First-principles data

r²SCAN predicts that KMoO₆P (space group Fddd) has a m_e*[100] of 2.1 m0, an electron effective mass along c of 12 m0 and a m_e*[010] of 13 m0. r²SCAN gives InAg₂Ca₂ (space group C2/c) (remark: metallic, and in good metals electrons carry most of the heat) a bulk-to-shear modulus ratio of 2.55, a v_l of 3.65 km s⁻¹, a v_t of 1.85 km s⁻¹, a mean sound velocity v_m of 2.08 km s⁻¹, a Debye temperature (Θ_D) of 211 K and a lower limit of lattice thermal conductivity of 0.48 W/m-K. r²SCAN gives Mo₅Ta₇ (space group Cmmm) a K_0 of 230 GPa. r²SCAN predicts that MoV₆Ge (space group Cmmm) has a nearest-neighbour V–Mo distance of 2.55 Å, a first-neighbor distance r(V–V) of 2.58 Å and a nearest-neighbour V–Ge distance of 2.61 Å. r²SCAN predicts that Mg₂HF₃ (space group Amm2) has a ΔH_f of -2.93 eV atom⁻¹. r²SCAN gives YAg₂Cs₃F₉ (space group P-3m1) a saturation magnetization of 0.041 T and a spin polarization of the density of states at the Fermi level of -100 %. r²SCAN gives Ta3MoZn8 (space group P3m1) an absorption cross section per particle volume (C_abs/V) for a small sphere immersed in water, 400 to 700 nm of 14 μm²/μm³ and an absorption cross section per particle volume (C_abs/V) for a small sphere immersed in water, 700 to 1350 nm of 3.8 μm²/μm³. r²SCAN predicts that Pt6TlSn (space group P4/mmm) has a plasma frequency ω_p of 2.64 eV, a root-mean-square Fermi velocity of 2.88 ×10⁵ m/s, a ρλ of 21.8 ×10⁻¹⁶ Ω m², a min. plasma freq. of 2.63 eV, an ω_p,max of 2.64 eV and a resistivity scaling figure of merit ρλ for the best axis of 21.7 ×10⁻¹⁶ Ω m². r²SCAN+rVV10 gives Bi₃Se₄ (space group C2/m) a ⟨V_Bader⟩(Bi) of 25.7 Å3 and a ⟨V_Bader⟩(Se) of 34.5 Å3. r²SCAN predicts that orthorhombic Cu₅CsS₃ has a shear modulus G of 16.5 GPa, an E-modulus of 43.7 GPa, a transverse contraction ratio of 0.32, a mass per unit volume of 5.39 g/cc, an incompressibility K of 39.0 GPa and a universal elastic anisotropy index of 1.3. r²SCAN predicts that GdSrNa₂F₈ (space group I-4m2) has a Gd NQCC (absolute value) of 21.4 MHz, a frequency of the uppermost Gd NQR line of 10.7 MHz, an electric field gradient (EFG) V_zz at fluorine nuclei of 3.72 ×10²¹ V/m² and an EFG asymmetry parameter η at the F site of 0.48. r²SCAN predicts that CuLaCa₂Ba (space group P4/mmm) has an average Bader charge of Ba of 0.59 e, an average Bader charge of Ca of 1.10 e, an average Bader charge of La of -0.16 e and an average Bader charge of Cu of -2.62 e. r²SCAN+rVV10 gives PdHgTl₂Cl₆ (space group C2/m) an energy above the convex hull of 21 meV per atom, a cohesive energy per atom of 2.74 eV atom⁻¹, a mass per unit volume of 5.60 g/cc and a ΔH_f (incl. SOC) of -0.928 eV atom⁻¹. r²SCAN gives La3Pt2Sn4 (space group C2/m) a calculated band gap in the presence of spin-orbit coupling of 0.00 eV. r²SCAN+rVV10 predicts that Au₃CuSr₂Sb₄ (space group P-4m2) has a Sb 5p electron count per atom (filled states) of 3.9 and a normalized first moment of the occupied Sb 5p projected density of states about E_F of -3.54 eV. r²SCAN gives YCm₄N₅ (space group I4/m) a ΔH_f of -1.64 eV atom⁻¹. r²SCAN+U+rVV10 shifted to the HSE06 gap gives TlMnGe2Cl8 (space group P-1) a calculated absorption edge offset above E_g of 0.05 eV, an absorption threshold for vertical transitions at α = 10 μm⁻¹ of 4.11 eV, a direct optical absorption coefficient α at λ = 589 nm of 2.2 per μm and an ideal solar cell efficiency η (thickness L = 0.5 μm, direct absorption) of 23.9 %. r²SCAN predicts that Al₃ZrSc₁₂ (space group P4/mmm) has a magnetic moment per atom of 0.14 μB per atom. r²SCAN predicts that Ru₄TiHf₅ (space group P4/mmm) has a hafnium 5d density of states at the Fermi energy per eV per hafnium atom of 0.41, a titanium 3d density of states at the Fermi energy per eV per titanium atom of 1.15 and a ruthenium 4d density of states at the Fermi energy per eV per ruthenium atom of 0.17. r²SCAN+rVV10 shifted to the HSE06 gap predicts that TlSbSeS (space group P-1) has a static index of refraction (electronic only) of 3.27, an electronic part of the relative permittivity (ε_el) of 10.7, an index of refraction at 589 nm of 4.06, an optical anisotropy Δn in the long-wavelength limit of 0.687, a Δn at 589 nm of 1.305 and an absorption threshold for vertical transitions at α = 1 μm⁻¹ of 1.65 eV. r²SCAN predicts that Sn₂Mg₂Ba (space group I4/mmm) has an interband ε_2 at 0.5 eV of 10, an interband ε_2 at 0.75 eV of 9.8, an interband ε_2 at 1 eV of 9.9, an interband ε_2 at 1.25 eV of 19, an interband ε_2 at 1.5 eV of 18 and an interband ε_2 at 2 eV of 23. r²SCAN gives GaPtTi₂ (space group P4/mmm) an elastic modulus c11 of 187 GPa, an elastic modulus c12 of 144 GPa, an elastic modulus c13 of 141 GPa, an elastic modulus c33 of 228 GPa, an elastic modulus c44 of 91.8 GPa and an elastic modulus c66 of 78.5 GPa. r²SCAN+rVV10 gives Cs2PbBr6 (space group Fm-3m) an atomic volume of 35.6 A^3/atom. r²SCAN+rVV10 gives Bi₄CuNi₂ (space group Cmcm) an interband ε_2 at 0.5 eV of 45, an interband ε_2 at 0.75 eV of 31, an interband ε_2 at 1 eV of 31, an interband ε_2 at 1.25 eV of 30, an interband ε_2 at 1.5 eV of 26 and an interband ε_2 at 2 eV of 20.